DFT results

Task: estimate the GW (G0W0@PBEsol) result for Seᵢ⁰ in Mo₃WSSe₇ (P3m1, No. 156) (36-site supercell).
Answer: calculated largest eigenvalue gap in the neighborhood of the Fermi level 0.750 eV and calculated highest occupied to lowest unoccupied eigenvalue gap 0.750 eV

Task: estimate the HSE06 result for La3Ag2NiGa3 (P-62m).
Answer: E_form -0.5 eV atom⁻¹

Q: What does mBEEF give for Sᵢ⁰ in AuScBaS₃ (Cmcm, No. 63) (36-atom cell, μi = μi(pure element)) (remark: doubtful: it includes the strain energy of another functional's geometry)?
A: The defect formation enthalpy ΔHf is 2.1 eV.

Q: What does HSE06 give for Sb_Se (4-fold site) in Ag₂SiSe₃ (P2₁/c, No. 14) (substituted fraction x = 1/12)?
A: The calculated largest eigenvalue gap in the neighborhood of the Fermi level is 0.962 eV, the calculated highest occupied to lowest unoccupied eigenvalue gap is 0.962 eV, the net μ_spin per cell is 1 μB and the largest local magnetic moment (spin contribution) is 0.460 μB.

Q: What does rVV10 give for HfCu₂Se₃ (P2₁/m, No. 11)?
A: The lowest optical phonon frequency at Γ (imaginary shown as negative) is 39.69 cm⁻¹.

Task: estimate the r2SCAN result for Bi substituting for Al in β1-Cu3Al (12.5% Bi).
Answer: unit-cell edge length a 5.853 Å, mean dopant–neighbour distance over the 8 closest atoms 2.663 Å and relative change in mean atomic volume 3.707 %

Q: What does HSE06 give for Cu_V in Cu3Au-type Ir₃V (substituted fraction x = 1/8)?
A: The density of states N(E) averaged over approximately EF ± 0.4 eV is 0.437 states/eV per atom.

Task: estimate the r2SCAN result for CaAgPb2 (P4/nmm).
Answer: average volume per atom 27 Å3/atom

Q: What does PBEsol give for Sb substituting for Bi (site 2 of 3) in BaSrMg2Bi4 (I4mm) (1 in 20)?
A: The calculated highest occupied to lowest unoccupied eigenvalue gap is 0.000 eV.

Task: estimate the r²SCAN+SOC result for a Mo₃Ti₂(112̄0) slab (R3̄m, No. 166) (d_slab = 8.8 Å).
Answer: WF 4.6 eV

Task: estimate the mBEEF result for MgIrP (P21/c).
Answer: density of states N(E) averaged over approximately EF ± 0.4 eV 0.197 states/eV per atom

Q: What does r2SCAN give for Nb substituting for In in CdIn2O4 (I41/amd) (1 in 8) (remark: doubtful: the moment doesn't fit the electron count, so bands are partly filled on this k-mesh)?
A: The net μ_spin per cell is 1.18 μB and the largest local magnetic moment (spin contribution) is 0.576 μB.

Q: What does HSE06 give for Sb_As in Ca₃AsClBr₂ (P4/mmm, No. 123) (substituted fraction x = 1/4)?
A: The calculated largest eigenvalue gap in the neighborhood of the Fermi level is 2.524 eV and the calculated highest occupied to lowest unoccupied eigenvalue gap is 2.524 eV.

Task: estimate the HSE03 result for the (110) surface of cubic CaZrF6 (Fm-3m) (12.0 Å film).
Answer: E_vac − E_CBM 2.5 eV

Task: estimate the r2SCAN result for SnIn (P6̄m2, No. 187).
Answer: density of states N(E) averaged over approximately EF ± 0.2 eV 0.471 states/eV per atom and Fermi-surface average of vF 13.08 10⁵ m/s

Q: What does PET-OMat-S (machine-learned potential) give for an ordered Mg₀.₈Zn₀.₂In(001) slab (P1̄, No. 2) (d_slab = 13.5 Å)?
A: The surface energy γ is 0.5 J/m2.